First-principles data

Formula  System  Functional  Remark  Mean distance from N to 3 Si neighbours (for the defect's N, 64-site cell, one k-point) [Å]  Net spin moment [μB]
diamond cubic Si  complex of a substitutional gold atom and a substitutional nitrogen atom, charge state 0, C_3v symmetry  r2SCAN  the ground state's spin is unsure; another spin is lower in r2SCAN  1.859  2